Computed values

non-crystalline HfAl2O5, reaction Al-O + H2O → Al-OH + H-O of one molecule with one Al-O bond, for one 1.71 Å Al–O bond chosen for a low-energy transition state, attacked Al bonded to 4 O, leaving O bonded to 2 Al and 1 Hf at 123° and 128° to that bond
functional: transition-state theory on r²SCAN+rVV10
remark: not checked against measurements; a learned potential made the glass; other bonds change too; the search is unsure in glasses with a metal; the attacked bond doesn't fully break; no tunnelling or back reaction
log10 of the rate constant in s⁻¹ from the pre-reaction complex at 400 °C: 9.7
log10(r/s⁻¹) for the per-bond rate r at 400 °C and an equilibrium gas pressure of 1 bar: 4.1
log10 of the rate constant in s⁻¹ from the pre-reaction complex at 900 °C: 11.2
log10(r/s⁻¹) for the per-bond rate r at 900 °C and an equilibrium gas pressure of 1 bar: 4.3

amorphous InGaZnO4 (a-InGaZnO4), O atom (neighbours Zn at 1.92 Å (which has 5 O), Zn at 2.00 Å (4 O), In at 2.09 Å (6 O), In at 2.51 Å (6 O); 2.52 Å from the defect) at interstitial H (charge 0; as H on metal; nearest metals Zn at 1.7 Å, In at 2.1 Å, In at 2.7 Å, In at 3.1 Å and Ga at 3.3 Å)
functional: HSE06 on r²SCAN geometries
remark: a learned potential made the glass; the structure isn't a minimum in HSE06; this form is never the stable one in HSE06
s contribution to the local spin moment in the PAW sphere: 0.005 electrons
p-orbital spin population in the atom's PAW sphere: 0.094 electrons

clean TiN(100), reaction [C5H7O2]* + MoF6 → F* + [C5H7O2]MoF5* at a full inhibitor layer of acetylacetone (enol) (bound by Hacac → C5H7O2* + ½ H2; 3.4 per nm²), 1.78 nm² surface unit cell
functional: r²SCAN+rVV10
remark: not checked against measurements; from a constrained structure, not a true saddle; its electronic state is in doubt; the adsorbed precursor is ionized, so this holds only at about one per cell
activation barrier relative to the adsorbed state: 2.84 eV

dication [Fe(NH3)(OH)(H2O)4]²⁺ in water, high-spin octahedral, S = 5/2
functional: B3LYP-D4/C-PCM with no outer waters
Fe-NH3 coordination bond length: 2.126 angstrom
Fe–OOH distance: 1.832 angstrom
shortest Fe–O(water) distance: 2.097 angstrom
longest Fe–OH2 bond length: 2.180 angstrom